Computed values

Crystal  System  Theory  Remark  ¹⁷O C_Q [MHz]  η (EFG)
non-crystalline In-Zn oxide of metal composition In:Zn = 5:1  O atom (bonded to 4 In and 1 Zn at 2.11 to 2.47 Å), defect-free, quenched sample 3  r2SCAN  such values missed their lab check; a learned potential made the glass  -2.61  0.12
non-crystalline In-Zn oxide of metal composition In:Zn = 1:1  O atom (bonded to 3 In and 1 Zn; 3.81 Å from the defect) at interstitial H (charge -1; as H on metal; nearest metals In at 1.8 Å, Zn at 2.6 Å, In at 3.1 Å, Zn at 3.1 Å and Zn at 3.1 Å)  r2SCAN  such values missed their lab check; a learned potential made the glass; usually not the lowest form at this charge  2.78  0.72